We ran r2SCAN on CsSn in I41/acd and found that its C11 is 18.5 GPa, its C12 is 9.1 GPa, its C13 is 7.2 GPa, its C33 is 23.0 GPa, its C44 is 7.0 GPa and its C66 is 8.4 GPa.

When SnCdCa in P-62m is calculated with r2SCAN, the C11 is 85.7 GPa, the C12 is 26.2 GPa, the C13 is 30.0 GPa, the C33 is 87.7 GPa and the C44 is 35.6 GPa.